1. high-temperature LaBO3, point defect V_O, at (0.83, 0.25, 0.88) on a 2e lattice site: r²SCAN with HSE06 band edges unpaired-spin count for q = +2 0.00, unpaired-spin count for q = 0 0.00, unpaired-spin count for q = -1 1, unpaired-spin count for q = -2 0.00
2. nordenskiöldine (CaSn(BO3)2), point defect N_O: r²SCAN with HSE06 band edges unpaired-spin count for q = +2 1, unpaired-spin count for q = +1 0.00, unpaired-spin count for q = 0 1, unpaired-spin count for q = -1 0.00
3. K3VO3S in P21/m, point defect H_i: r²SCAN with HSE06 band edges unpaired-spin count for q = +1 0.00, unpaired-spin count for q = 0 1, unpaired-spin count for q = -1 0.00
4. WMo3Se8 in P-6m2, point defect V_Mo, Wyckoff site 2h, x = 1/3, y = 2/3, z = 0.25: r²SCAN+rVV10 with HSE06 band edges unpaired-spin count for q = 0 2, unpaired-spin count for q = -1 3, unpaired-spin count for q = -2 0.00, unpaired-spin count for q = -4 0.00
5. Cu2AlBS4 in I-4, point defect F_S: r²SCAN with HSE06 band edges unpaired-spin count for q = +1 0.00, unpaired-spin count for q = 0 1, unpaired-spin count for q = -1 0.00
6. In2AlN3 in Cmc21, N vacancy, site 8b at 0.15 0.18 0.6: r²SCAN with HSE06 band edges unpaired-spin count for q = +3 0.00, unpaired-spin count for q = +2 1, unpaired-spin count for q = +1 0.00
7. Ta3N5 in Cmcm, point defect Si_N, 8f lattice site located at 0, 0.31, 0.07: r²SCAN with HSE06 band edges unpaired-spin count for q = +3 0.00, unpaired-spin count for q = +2 1
8. Na2SiO2(OH)2·4H2O in P-1, point defect V_H, Wyckoff position 2i (0.28, 0.92, 0.44): r²SCAN+rVV10 with HSE06 band edges unpaired-spin count for q = +1 0.00, unpaired-spin count for q = 0 1, unpaired-spin count for q = -1 0.00
9. beta-GaS in P63/mmc, point defect V_Ga: r²SCAN+rVV10 with HSE06 band edges (remark: further charges may be stable) unpaired-spin count for q = 0 1, unpaired-spin count for q = -1 0.00, unpaired-spin count for q = -3 0.00
10. Sr6Y2Al4O15 in C2, point defect V_Sr, 4c site (0.16, 0.56, 0.97): r²SCAN with HSE06 band edges (remark: further charges may be stable) unpaired-spin count for q = -1 1, unpaired-spin count for q = -2 0.00
11. SrCa8As6 in R-3, point defect As_i: r²SCAN+rVV10 with HSE06 band edges unpaired-spin count for q = +1 0.00, unpaired-spin count for q = 0 1, unpaired-spin count for q = -1 0.00, unpaired-spin count for q = -2 1, unpaired-spin count for q = -3 0.00
12. Sr2Zr7O16 in R-3, point defect N_O, 6c site (0, 0, 0.43): r²SCAN with HSE06 band edges (remark: further charges may be stable) unpaired-spin count for q = +3 0.00, unpaired-spin count for q = +2 1, unpaired-spin count for q = +1 0.00, unpaired-spin count for q = -1 0.00